| Formula | System | Functional | Remark | Bond dissociation energy D_0 [eV] |
|---|---|---|---|---|
| gas-phase dissociation IrMeF → IrMe + F | - | r2SCAN-D4//ωB97X-D3(BJ) | not checked against measurements; a ground state's spin is unsure | 4.22 |
| ZrFCl + Cl channel of gas-phase ZrFCl2 dissociation | - | ωB97M-V//ωB97X-D3(BJ) | not checked against measurements | 5.36 |
| the gas-phase dissociation In(C5Me5)Me → In(C5Me5) + CH3 | - | PBE0-D3(BJ)//ωB97X-D3(BJ) | not checked against measurements | 0.34 |
| CHF2CH2CF2 + F channel of gas-phase CF3CH2CHF2 dissociation | parent molecule: 1,1,1,3,3-pentafluoropropane | PBE0-D3(BJ)//ωB97X-D3(BJ) | not checked against measurements | 5.22 |
| the gas-phase dissociation MnCl(CO)3 → MnCl(CO)2 + CO | - | B2GP-PLYP-D3(BJ)//ωB97X-D3(BJ) | not checked against measurements; spin-contaminated | 1.79 |
| the gas-phase dissociation NbO(NH2)2 → Nb(NH2)2 + O | - | r2SCAN-D4//ωB97X-D3(BJ) | not checked against measurements | 7.91 |
| the gas-phase dissociation W(iPr)Cl5 → W(iPr)Cl4 + Cl | - | ωB97M-V//ωB97X-D3(BJ) | not checked against measurements | 1.76 |
| CFBrI + H channel of gas-phase CHFBrI dissociation | - | PBE0-D3(BJ)//ωB97X-D3(BJ) | not checked against measurements | 3.87 |
| gas-phase dissociation GaH3(NCMe) → GaH3 + MeCN | NCMe: acetonitrile | ωB97M-V//ωB97X-D3(BJ) | not checked against measurements | 0.56 |
| YI2(OH) → YI2 + OH (gas phase) | - | CCSD(T)//ωB97X-D3(BJ) | not checked against measurements | 5.69 |
| the gas-phase dissociation OCH2CF3 → CF3CHO + H | parent molecule: 2,2,2-trifluoroethoxyl radical | CCSD(T)//ωB97X-D3(BJ) | not checked against measurements | 0.97 |
| gas-phase dissociation Ir(Me-amd)(C2H4)2 → Ir(C2H4)2 + Me-amd | Me-amd: N,N'-dimethylacetamidinato | ωB97M-V//ωB97X-D3(BJ) | not checked against measurements | 3.41 |
| gas-phase dissociation BMe3 → BMe2 + CH3 | - | CCSD(T)//ωB97X-D3(BJ) | not checked against measurements | 4.40 |
| gas-phase dissociation Zr(vinyl)(OMe)3 → Zr(vinyl)(OMe)2 + OCH3 | - | r2SCAN-D4//ωB97X-D3(BJ) | not checked against measurements | 4.67 |
| Ge(NCO)4 → Ge(NCO)3 + NCO (gas phase) | - | r2SCAN-D4//ωB97X-D3(BJ) | not checked against measurements | 3.86 |
| the gas-phase dissociation ZrMeCl3 → ZrCl3 + CH3 | - | B2GP-PLYP-D3(BJ)//ωB97X-D3(BJ) | not checked against measurements | 2.99 |
| gas-phase dissociation SbCl2(OMe) → SbCl2 + OCH3 | - | r2SCAN-D4//ωB97X-D3(BJ) | not checked against measurements | 2.93 |
| gas-phase dissociation GeMe3(NC4H8) → GeMe3 + NC4H8 | ligand: pyrrolidino | ωB97M-V//ωB97X-D3(BJ) | not checked against measurements | 3.22 |
| the gas-phase dissociation InMePh → InPh + CH3 | - | ωB97M-V//ωB97X-D3(BJ) | not checked against measurements | 1.09 |
| the gas-phase dissociation HfH(NMe2) → Hf(NMe2) + H | - | CCSD(T)//ωB97X-D3(BJ) | not checked against measurements; the spin-orbit correction may lower a closed shell slightly too much | 2.95 |
| gas-phase dissociation ZnMe(NMe2) → ZnMe + NMe2 | - | B2GP-PLYP-D3(BJ)//ωB97X-D3(BJ) | not checked against measurements | 2.98 |
| reaction SeBr(g) → Se(g) + Br(g) | - | PBE0-D3(BJ)//ωB97X-D3(BJ) | not checked against measurements | 2.45 |
| WCl3Br + Br channel of gas-phase WCl3Br2 dissociation | - | B2GP-PLYP-D3(BJ)//ωB97X-D3(BJ) | not checked against measurements | 2.31 |
| the gas-phase dissociation Fe(CO)2 → Fe(CO) + CO | - | B2GP-PLYP-D3(BJ)//ωB97X-D3(BJ) | not checked against measurements; spin-contaminated; a ground state's spin is unsure | 1.91 |
| gas-phase dissociation 4-FC6H4NH2 → C6H6N (SMILES Nc1cc[c]cc1) + F | parent molecule: 4-fluoroaniline | CCSD(T)//ωB97X-D3(BJ) | not checked against measurements | 5.39 |
| gas-phase dissociation W(O)Me → WO + CH3 | - | CCSD(T)//ωB97X-D3(BJ) | not checked against measurements; a ground state's spin is unsure | 2.53 |
| CF2CFCF2 + F channel of gas-phase C3F6 dissociation | parent molecule: hexafluoropropene | ωB97M-V//ωB97X-D3(BJ) | not checked against measurements | 5.04 |
| the gas-phase dissociation SiF2(SMe) → SiF2 + SMe | - | ωB97M-V//ωB97X-D3(BJ) | not checked against measurements | 1.45 |
| the gas-phase dissociation AlF3(OMe2) → AlF3 + Me2O | - | ωB97M-V//ωB97X-D3(BJ) | not checked against measurements | 1.52 |
| the gas-phase dissociation CF3CH2OH → CF3CH2 + OH | parent molecule: 2,2,2-trifluoroethanol | B2GP-PLYP-D3(BJ)//ωB97X-D3(BJ) | not checked against measurements | 3.93 |
| BF3(OH2) → BF3 + H2O (gas phase) | - | CCSD(T)//ωB97X-D3(BJ) | not checked against measurements | 0.28 |
| the gas-phase dissociation MoCl6 → MoCl5 + Cl | - | ωB97M-V//ωB97X-D3(BJ) | not checked against measurements; far from the other functionals | 0.92 |